Calculated properties

[transition-state theory with Eckart tunneling on PW6B95-D3(BJ)//ωB97X-D3(BJ)] gas-phase oxidative-addition pathway from RhCl(PF3) + HF to RhHClF(PF3) (remark: the same calculation in ωB97M-V missed its lab check on rates; needs a change of spin, so may be far slower; another path, which needs no crossing of spins, may set the rate; may be far slower at low pressure): log₁₀ k∞ at 100 °C (singlet PES, k∞ in cm³ molec⁻¹ s⁻¹) = -17.5, log₁₀ k∞ at 200 °C (singlet PES, k∞ in cm³ molec⁻¹ s⁻¹) = -16.6, log₁₀ k∞ at 300 °C (singlet PES, k∞ in cm³ molec⁻¹ s⁻¹) = -16.0, log₁₀ k∞ at 400 °C (singlet PES, k∞ in cm³ molec⁻¹ s⁻¹) = -15.5
[transition-state theory with Eckart tunneling on PBE0-D3(BJ)//ωB97X-D3(BJ)] gas-phase insertion reaction of GeH2 with SiCl(CH3)3 giving CH3GeH2SiCl(CH3)CH3 (remark: the same calculation in ωB97M-V missed its lab check on rates; may be far slower at low pressure): log₁₀ of the rate coefficient in cm³ molecule⁻¹ s⁻¹ at 100 °C in the high-pressure limit = -22.9, log₁₀ of the rate coefficient in cm³ molecule⁻¹ s⁻¹ at 200 °C in the high-pressure limit = -21.1, log₁₀ of the rate coefficient in cm³ molecule⁻¹ s⁻¹ at 300 °C in the high-pressure limit = -19.8, log₁₀ of the rate coefficient in cm³ molecule⁻¹ s⁻¹ at 400 °C in the high-pressure limit = -19.0
[transition-state theory with Eckart tunneling on CCSD(T)//ωB97X-D3(BJ)] gas-phase formation of SiHCl2CH3 and CH4 from SiHCl(CH3)2 and HCl by protonolysis (remark: the same calculation in ωB97M-V missed its lab check on rates): log₁₀ of the rate coefficient in cm³ molecule⁻¹ s⁻¹ at 100 °C in the high-pressure limit = -37.0, log₁₀ of the rate coefficient in cm³ molecule⁻¹ s⁻¹ at 200 °C in the high-pressure limit = -32.0, log₁₀ of the rate coefficient in cm³ molecule⁻¹ s⁻¹ at 300 °C in the high-pressure limit = -28.7, log₁₀ of the rate coefficient in cm³ molecule⁻¹ s⁻¹ at 400 °C in the high-pressure limit = -26.4
[transition-state theory with Eckart tunneling on r2SCAN-D4//ωB97X-D3(BJ)] gas-phase formation of Ti(NH2NH)Cl3 and CH4 from Ti(CH3)Cl3 and N2H4 by protonolysis (remark: the same calculation in ωB97M-V missed its lab check on rates): log₁₀ of the rate coefficient in cm³ molecule⁻¹ s⁻¹ at 100 °C in the high-pressure limit = -16.0, log₁₀ of the rate coefficient in cm³ molecule⁻¹ s⁻¹ at 200 °C in the high-pressure limit = -15.8, log₁₀ of the rate coefficient in cm³ molecule⁻¹ s⁻¹ at 300 °C in the high-pressure limit = -15.6, log₁₀ of the rate coefficient in cm³ molecule⁻¹ s⁻¹ at 400 °C in the high-pressure limit = -15.5